First-principles data

Within r²SCAN+rVV10, the band of the bend of OH bonded to Si (mixed with the Si-O stretch of OH bonded to Si; motion of the slab's own bonds; one mode per cell) at the reacting site before the step O-MoCl4* + H2S → O-MoCl3(SH)* + HCl (earlier: MoCl5 binds at O-H and loses Cl as HCl) on α-cristobalite SiO2(101) with 4.9 single silanols per nm² (1.6 nm² cell) (remark: such values missed their lab check in r2SCAN+rVV10) is found to have a wave number (harmonic) of 984 cm-1.